Simulation summary

Cd₃HgSTe₃ (P3m1, no. 156) was studied in SOGGA11, where its B0 equals 30 GPa.
Within r2SCAN0, YAl₂GaN₄ (Pm, no. 6) is found to have a theoretical band gap of 4.41 eV.
φ-AgIn2 (I4/mcm) (-3% biaxial strain in the (110) plane) was studied in PET-OMAD-S (machine-learned potential), where its strain energy per atom equals 11.11 meV atom⁻¹ and its mean in-plane stress σ∥ (positive = tensile) equals -2.945 GPa.
Within PBEsol, MgZnPt2O6 (R3) is found to have a B0 of 206 GPa.